First-principles data

pristine (111) facet of Pt, ordered monolayer of the sulfonic acid C18H38O3S (R-SO3H → RSO3* + ½ H2, R = octadecyl), 4.28 × 10¹⁴ molecules/cm², 2 per cell by rev-vdW-DF2 (remark: not checked against measurements; includes a rearrangement of the surface) -> reaction energy per molecule (from the uncoated surface and the gas, negative if favourable) -1.97 eV, reaction energy per area (from the uncoated surface and the gas, negative if favourable) -8.4 eV/nm²
nitrogen vacancy (V_N) in the vicinity of the Al₂SiO₅/GaN(0001) interface, 1.5 Å deep in GaN, interface 1, Ga-face (0001) GaN/Al₂SiO₅ by HSE06 (remark: one site in one model; shallow levels aren't counted; the defect moves or rebonds away from this site; includes a wider rearrangement of the stack) -> stable charge with the Fermi level at the VBM of GaN 3 e, stable charge with the Fermi level at the CBM of GaN -1 e
amorphous InGaZnO₄ with a low mass density of 4.75 g cm⁻³, In atom (neighbours O at 2.06, 2.18 and 2.18 Å; nearest metal Ga at 2.97 Å; 3.76 Å from the defect) with the most spin in its sphere at an O vacancy holding one H (charge 0; as H on metal; the missing O was bonded to 1 In, 1 Ga and 1 Zn; nearest metals In at 2.1 Å, Zn at 2.1 Å, Ga at 3.0 Å, Ga at 3.5 Å and Zn at 3.7 Å) by HSE06 on r²SCAN geometries (remark: not checked against measurements; a learned potential made the glass; this method's Ga and In couplings were 30 to 70% too small in two measured radicals; the isotropic part lacks core polarization; this form is never the stable one in HSE06) -> isotropic ¹¹⁵In hyperfine coupling 7314 MHz, principal ¹¹⁵In hyperfine value (smallest in size) 7204 MHz, principal ¹¹⁵In hyperfine value (middle in size) 7213 MHz, principal ¹¹⁵In hyperfine value (largest in size) 7527 MHz
pristine copper (110) substrate, C atom (in C6H5CoO; bonded to H, 2 C and Co, and to Cu of the surface; one of 2 alike) of the adsorbed product of the step CoCp(CO)2 → Co(C5H5)(CO)* + CO*, 0.93 nm⁻² coverage by r²SCAN ΔSCF on r²SCAN+rVV10 geometries (remark: its lab check passed, but had no case like this; the product may have lower forms) -> core-level C 1s binding energy (from the Fermi level, calibrated to one measured line) 284.65 eV
amorphous multicomponent oxide with In, Ga and Zn cations in a mole ratio of 1:2:1, O atom (bonded to 2 In and 2 Zn; 3.10 Å from the defect) at an O vacancy with one H 3.9 Å away (charge -1; as H on metal; the missing O was bonded to 2 Ga and 1 Zn; the metals nearest to the vacant site are Ga at 1.3 Å, Ga at 2.1 Å, In at 2.1 Å, Ga at 3.3 Å and Ga at 3.4 Å) by r2SCAN (remark: such values missed their lab check; a learned potential made the glass; metals trap two of the electrons, and in HSE06 such forms are almost never as stable as charge +1) -> quadrupole coupling C_Q of ¹⁷O 4.06 MHz, field-gradient asymmetry η 0.40
amorphous multicomponent oxide with In, Ga and Zn cations in a mole ratio of 3:2:1, Ga atom (bonded to 4 O; 3.42 Å from the defect) at an O vacancy (charge 0; the missing O was bonded to 3 In; nearest metals In at 1.9 Å, In at 1.9 Å, In at 2.5 Å, In at 3.0 Å and Ga at 3.4 Å) by r2SCAN (remark: not checked against measurements; a learned potential made the glass; with the core hole its sign may differ) -> initial-state Ga 1s binding-energy shift (relative to its element's mean in the defect-free film) 0.06 eV, initial-state Ga 1s binding-energy shift (relative to the same atom without the defect) -0.01 eV
a shorted capacitor of polar (Pca21) Hf0.5Zr0.5O2 (001) between Ta-ended TaN(111) electrodes, 8 cation planes thick, ordered alloy, rock-salt TaN strained to fit the film, abrupt single-domain model, polarization counted from cubic fluorite, with 1/2 N added for each outermost cation at its top interface, at the bottom electrode by LDA on r²SCAN+rVV10 geometries (remark: the same calculation in r2SCAN+rVV10 missed its lab check; an electrode reconstructed; includes any change in the interface's bonding) -> change in the electron barrier on polarization switching (pointing away from the electrode minus toward it) -0.68 eV
HfZrO₄ (Pc), pair made of nitrogen incorporated on the oxygen sublattice and strontium incorporated on the hafnium sublattice, polar orthorhombic phase, Hf and Zr in alternate (001) planes, charge 0, spin 1/2, on the O site with 2 Hf and 1 Zr at a mean 2.11 Å, about C1 symmetry, nucleus: O with 2 Zr at 2.06 to 2.18 Å and 1 Hf at 2.13 Å, 2.68 Å from the atom with the most spin by PBEsol on HSE06 geometries -> isotropic ¹⁷O hyperfine coupling a -9.45 MHz, axial ¹⁷O hyperfine coupling b (A∥ = a + 2b) -5.92 MHz, quadrupole coupling eQVzz/h of ¹⁷O 2.02 MHz, net spin on the atom (in its Voronoi cell) 0.037 electrons
Ir(C₂H₄)₂(acac) adsorbed on Ir(111) precovered with 7.4 O per nm², 1.61 nm² cell, acac: acetylacetonate by rev-vdW-DF2 -> net Bader charge on the adsorbate 0.29 e, work function change on adsorption -1.31 eV, highest harmonic wavenumber of the adsorbate 3131 cm-1
H-terminated Si(110) (apart from the reaction site), those unreacted Si-H bonds that were held in place (9 per cell) around the step B2H6(g) → BH3* + BH3(g) (at two bonded surface atoms (bare Ge and bare Ge)), supercell cross-section 1.3 nm² by finite-field PBEsol (remark: not checked against measurements; the product may have lower forms; each bond is taken as a local mode) -> summed infrared intensity of their stretches (after the step, field normal to the surface) 54 km/mol
amorphous In-Zn oxide (In:Zn = 1:5), Zn atom (bonded to 4 O; 3.84 Å from the defect) at interstitial H (charge +1; as a hydroxyl; nearest metals Zn at 2.4 Å, Zn at 2.4 Å, Zn at 2.5 Å, Zn at 2.8 Å and Zn at 2.8 Å) by HSE06 on r²SCAN geometries (remark: such values missed their lab check; a learned potential made the glass) -> quadrupole coupling C_Q of ⁶⁷Zn -12.5 MHz
SiMe3(NMe2) adsorbed on diamond(111), with one H on each top C atom, 1.14 intact molecules per nm² by HSE06-D3//r²SCAN+rVV10 (remark: not checked against measurements) -> adsorption energy (negative if bound) -0.54 eV
ZnTe, tin incorporated on the zinc sublattice, uncharged, Sn shifted off its lattice site, akin to an interstitial next to a vacancy, 1E20 defects per cm³ by r²SCAN + T-matrix and Boltzmann transport (remark: this method missed its lab check) -> mean phonon-defect scattering rate from the mass change alone (0.5 THz) 0.018 ns⁻¹, mean phonon-defect scattering rate from the mass change alone (1 THz) 0.69 ns⁻¹, mean phonon-defect scattering rate from the mass change alone (1.5 THz) 12 ns⁻¹, mean phonon-defect scattering rate from the mass change alone (2 THz) 8.4 ns⁻¹
bare monoclinic ZrO2(-111), Cl atom (bonded to Al, and to Zr of the surface) of intact adsorbed AlMe2Cl, coverage 0.75 per nm² by HSE06 ΔSCF on r²SCAN+rVV10 geometries (remark: its lab check passed, but had no case like this) -> core-level Cl 2p3/2 binding energy (from the vacuum level of the adsorbate-free surface, calibrated to one measured line) 204.09 eV
zircon-type HfSiO₄, lead incorporated on the silicon sublattice by r2SCAN (remark: this charge state isn't settled) -> distance from the Pb atom to its nearest neighbour, O (charge +3) 1.93 Å, displacement of the Pb atom from the lattice site (charge +3) 1.32 Å, distance from the Pb atom to its nearest neighbour, O (charge +1) 1.91 Å, displacement of the Pb atom from the lattice site (charge +1) 0.69 Å, distance from the Pb atom to its nearest neighbour, O (charge 0) 1.93 Å, displacement of the Pb atom from the lattice site (charge 0) 0.18 Å
rutile-phase SnO₂(110) without adsorbates, reaction Hf(NMe2)4 → Hf(NMe2)3* + NMe2* (dissociative adsorption), periodic surface cell, 1.29 nm² by r²SCAN+rVV10 (remark: an electron probably moves on adsorption; charge probably enters the slab's conduction band, so it's sensitive to the k-mesh and method; sensitive to the slab's thickness; the surface has already gained unpaired spins) -> zero-point correction to the adsorption energy before reaction -0.02 eV